Task: estimate the B2GP-PLYP-D3(BJ)//ωB97X-D3(BJ) result for the gas-phase ion-pair formation e⁻ + TiCl4(CO) → TiCl3(CO)⁺ + Cl⁻ + e⁻ (remark: not checked against measurements).
Answer: thermochemical threshold energy at 0 K 7.84 eV

Task: estimate the DFT (r2SCAN) result for an antimony-on-silicon substitution in CaF2-type cobalt disilicide (remark: not checked against measurements).
Answer: isotropic principal value of the elastic dipole (positive if it expands the crystal) 12.2 eV

Q: What does r²SCAN-D4//PBE0-D3(BJ) give for the gas-phase reaction NbCl5(OH2) → NbCl5 + H2O (remark: not checked against measurements)?
A: The bond dissociation enthalpy at 298 K is 63.3 kJ/mol.

Task: estimate the HSE06 ΔSCF on r²SCAN+rVV10 geometries result for an I atom (in HfI3; bonded to Hf, and to Hf of the surface; one of 2 alike) of reacted HfI4 (split into HfI3 (on Hf and O) and I (on Hf)) on hydroxyl-covered monoclinic HfO<sub>2</sub>(-111) with OH densities of 2.3 nm⁻² (terminal) and 2.3 nm⁻² (bridging) (adsorbed at a surface density of 0.76 × 10¹⁴ per cm²) (remark: its lab check passed, but had no case like this; other products may be lower).
Answer: core-level I 3d5/2 binding energy (from the vacuum level of the adsorbate-free surface, calibrated to one measured line) 624.49 eV

Task: estimate the RPBE on r²SCAN geometries result for Ti on Ta's site in amorphous Ta50Si20N30 (mean over sites) (remark: not checked against measurements; a learned potential made the glass).
Answer: substitution energy (against bulk Ti and bulk Ta) -0.73 eV

Task: estimate the DFT (r2SCAN) result for Y-substituted wurtzite GaN (16.7% cation-site substitution) ((0001) thin film, in-plane biaxial strain +1%, one Ga<sub>40</sub>Y<sub>8</sub>N<sub>48</sub> quasirandom supercell, homogeneous ferroelectric switching along the path through the planar h-BN-like configuration).
Answer: spontaneous polarization (half the charge switched along c) 115.6 μC/cm²

Q: What does PBE0-D3(BJ)//ωB97X-D3(BJ) give for the gas-phase dissociation Si2H5 → SiH3SiH + H (remark: not checked against measurements)?
A: The bond dissociation energy at 0 K is 3.10 eV.

Q: What does PBEsol ΔSCF on r²SCAN+rVV10 geometries give for a surface Cu atom (bonded to 9 Cu, and to C of the adsorbate; 0.1 Å above the adsorbate-free surface's top heavy atom; one of 6 alike) beside reacted InMe3 (split into CH3In (on Cu) and 2 × CH3 (on Cu)) on bare Cu(111) (coverage 1.14 per nm²) (remark: its lab check passed, but had no case like this; other products may be lower)?
A: The core-level Cu 2p3/2 binding energy (from the Fermi level, calibrated to one measured line) is 932.64 eV and the core-level Cu 2p3/2 binding-energy shift (relative to the substrate's own line) is -0.17 eV.